Simulation summary

With PET-OMat-S (machine-learned potential), we obtain for AgLiWO4 (I-4) (on the lattice of NaLiWO4) a bulk modulus of 32 GPa.
With MACE-MPA-0 (machine-learned potential), we obtain for Cu2Se3 (Immm) a bulk modulus of 60 GPa.
Calculations on Pd5Sn (Pmmn) (on the lattice of Pd5Al) with PBEsol yield a bulk modulus of 260 GPa.
With PBEsol, we obtain for Cr4AuGeC2 (P-6m2) a bulk modulus of 222 GPa.